Computed values

crystal	symmetry	system	method	remark	work function Φ [eV]
(0 1 0) Hf2NbVN4 surface	Cm, No. 8	4.7 Å film	optPBE-vdW	-	3.9
(11-20) NbV2C2 surface	R-3m, No. 166	6.0 Å film	r²SCAN	-	3.6
(11-20) MoAlN2 surface	P3m1, No. 156	9.0 Å film	r²SCAN	-	3.7
La5YSb6	C2/m	(010) surface, 6.8 Å film	PBEsol	-	3.5
(1 0 0) PtSnTe surface	Pca2_1, No. 29	6.5 Å film	PBEsol	-	4.4
(1 0 0) Nb2VSi2 surface	P4/mbm, No. 127	13.0 Å film	BEEF-vdW	-	4.4
(0 1 0) Ru5Pt2 surface	Immm, No. 71	9.5 Å film	vdW-DF	-	4.8
(0 0 1) VAl12 surface	Im-3, No. 204	11.3 Å film	HSE06	doubtful: the cells may be in different spin or electronic states, so their differences needn't come from the stated change	4.1
(1 1 1) fluorite-type AuGa2 surface	-	3.5 Å film	r²SCAN	doubtful	4.3
(1 1 0) YSc8 surface	I4/mmm, No. 139	13.8 Å film	r²SCAN	-	2.8
(10-10) ScPd4Ga2Al surface	R-3m, No. 166	6.3 Å film	HSE12	-	3.9
Ba4AgGe	C2/c	(001) surface, 12.3 Å film	r2SCAN+SOC	-	2.2
(1 1 0) TiRhCu surface	I4mm, No. 107	6.7 Å film	r2SCAN+SOC	-	4.5
(1 0 0) WPtCu surface	P4/nmm, No. 129	4.1 Å film	HSE06	-	4.6
(1 1 0) MgScZr2 surface	P4mm, No. 99	11.1 Å film	LDA	-	3.7
(0 0 1) CrAg8 surface	I4/mmm, No. 139	6.1 Å film	r²SCAN	-	4.2
(11-20) Ni2AgIn2 surface	P3m1, No. 156	4.3 Å film	r²SCAN	-	4.4
(10-10) MgPtSn surface	P-62m, No. 189	4.3 Å film	HSE06	doubtful	4.2
(1 0 0) Y3CBi surface	P4/mbm, No. 127	3.4 Å film	v2-sregTM	-	2.9
(1 0 1) PdNiSn4 surface	P4/mmm, No. 123	14.6 Å film	r²SCAN	-	4.3
(1 0 0) LaFe2PN surface	Cmcm, No. 63	7.5 Å film	AM05	-	3.2
Pt7Cu4	P-1	(010) surface, 9.2 Å film	vdW-DF-cx	-	5.2
(1 0 0) Ir8Rh surface	I4/mmm, No. 139	4.1 Å film	HSE06	-	4.4
Ti5NbIr6	Immm	(010) surface, 10.5 Å film	PBEsol	-	4.6
(0 0 1) MnPt6Ni5 surface	P2/m, No. 10	6.5 Å film	HSE06	doubtful	4.7
WMo2S3Te3	Cm	sheet, 2 layers	LDA	doubtful	6.0
(1 1 0) MgHfZrPd surface	P4mm, No. 99	11.5 Å film	HSE06	-	3.9
(1 0 0) ScRhCoSi2 surface	I-4m2, No. 119	7.7 Å film	PBEsol	-	4.5
ScTeI	-	Bi atom occupying a Te lattice site (Bi_{Te}) in a sheet, 1 in 12	r2SCAN+rVV10	-	5.4
(11-20) PtFeO2 surface	R-3m, No. 166	8.3 Å film	PBEsol	doubtful	4.6
Fe4ZnGa	C2/m	(010) surface, 6.0 Å film	r²SCAN	-	4.7
(1 1 0) NaCl-type tin arsenide surface	-	12.1 Å film	LDA	-	4.6